CH3NCCH2* → CH2CNCH2* + H* step on a η2-CuAl(001) slab with Al/Cu termination, Miller indices referred to axes b < c < a by RPBE//rev-vdW-DF2 (remark: not checked against measurements) => surface reaction energy ΔE, each adsorbate in its own cell 0.73 eV
reaction Rh(MeCp)(chd)* + H* → Rh(chd)* + MeCpH* on Rh(100), MeCpH: 1-methylcyclopentadiene, chd: 1,3-cyclohexadiene by optB88-vdW//rev-vdW-DF2 (remark: this method puts whole depositions too far uphill; an adsorbed state has a lower form, perhaps behind a barrier) => surface reaction energy ΔE, each adsorbate in its own cell -2.20 eV